DFT results

formula  symmetry  theory  result
Ag2MnSnS4  No. 82  HSE06  electronic part of the relative permittivity (εel) 5.82; RI 2.41; birefringence δ 0.016; optical reflectivity at photon energies below Eg 0.171; αe 27.8 Å³ per formula unit
tungsten sulfoselenide  No. 164  r²SCAN and r²SCAN+rVV10  electronic part of the relative permittivity (εel) 11.3; ionic part of the relative permittivity 0.08; RI 3.36; birefringence δ 1.314; optical reflectivity at photon energies below Eg 0.293; αe 10.7 Å³ per formula unit
Ca3As2  P-3m1  HSE06  electronic part of the relative permittivity (εel) 6.80; RI 2.61; birefringence δ 0.100; optical reflectivity at photon energies below Eg 0.199; αe 22.0 Å³ per formula unit
C3H5N5O3Zn  No. 9  HSE06  electronic part of the relative permittivity (εel) 2.72; RI 1.65; birefringence δ 0.227; optical reflectivity at photon energies below Eg 0.060; αe 13.9 Å³ per formula unit
barium cerate  No. 62  r2SCAN  electronic part of the relative permittivity (εel) 4.93; ionic part of the relative permittivity 23.8; RI 2.22; birefringence δ 0.019; optical reflectivity at photon energies below Eg 0.144; αe 11.6 Å³ per formula unit
CaCu2S2  No. 164  r2SCAN  electronic part of the relative permittivity (εel) 7.41; ionic part of the relative permittivity 5.12; RI 2.72; birefringence δ 0.044; optical reflectivity at photon energies below Eg 0.214; αe 13.9 Å³ per formula unit
Ca2HfRuO6  No. 14  PBEsol+U  electronic part of the relative permittivity (εel) 6.17; ionic part of the relative permittivity 15.9; RI 2.48; birefringence δ 0.065; optical reflectivity at photon energies below Eg 0.181; αe 18.0 Å³ per formula unit
α-HoSF  -  HSE06  electronic part of the relative permittivity (εel) 5.14; RI 2.27; birefringence δ 0.279; optical reflectivity at photon energies below Eg 0.151; αe 6.57 Å³ per formula unit